Computed values

## am-Ga2O3, O atom (bonded to 3 Ga; 3.68 Å from the defect) at interstitial H (charge -1; as a hydroxyl; nearest metals Ga at 2.4 Å, Ga at 2.4 Å, Ga at 2.8 Å, Ga at 3.2 Å and Ga at 3.4 Å)
r²SCAN results
remark: such values missed their lab check; a learned potential made the glass; metals trap two of the electrons, and in HSE06 such forms are almost never as stable as charge +1; includes a lasting rearrangement of the glass
C_Q (e²qQ/h) of ¹⁷O: -3.33 MHz
quadrupolar asymmetry parameter ηQ: 0.85

## amorphous InGaZnO4 quenched at 3 K/ps, O atom (bonded to 1 In and 2 Ga; to 2 In and 1 Ga without the defect; 2.91 Å from the defect) at interstitial H (charge -1; as a hydroxyl; nearest metals Ga at 2.2 Å, In at 2.5 Å, Zn at 2.6 Å, Ga at 2.7 Å and Ga at 2.8 Å)
LAK on r2SCAN geometries results
remark: such values missed their lab check; a learned potential made the glass; it may ionize in a larger cell; metals trap two of the electrons, and in HSE06 such forms are almost never as stable as charge +1; includes a lasting rearrangement of the glass
C_Q (e²qQ/h) of ¹⁷O: 4.88 MHz

## amorphous In-Ga-Zn oxide (In:Ga:Zn = 5:1:3), O atom (bonded to 2 In and 2 Zn; 3.31 Å from the defect) at interstitial H (charge -1; as H on metal; nearest metals In at 1.8 Å, Zn at 1.9 Å, In at 2.7 Å, Zn at 2.8 Å and Zn at 3.6 Å)
LAK on r2SCAN geometries results
remark: such values missed their lab check; a learned potential made the glass; usually not the lowest form at this charge
C_Q (e²qQ/h) of ¹⁷O: -1.66 MHz

## indium gallium oxide (amorphous, 1 In per 1 Ga), O atom (bonded to 2 In and 2 Ga at 1.85 to 2.34 Å), quenched structure 2, no defects
LAK on r2SCAN geometries results
remark: such values missed their lab check; a learned potential made the glass
C_Q (e²qQ/h) of ¹⁷O: 3.87 MHz